First-principles data

With HSE06, we obtain for Mn3Ge in Pm-3n (remark: doubtful) a cell volume per atom of 16 A^3/atom.

With PBEsol, we obtain for orthorhombic Bi2Se3 in Pnma (+1.5% shear strain between [010] and [001]) an E_strained − E_unstrained of 0.508 meV atom⁻¹ and a shearing stress of 0.400 GPa.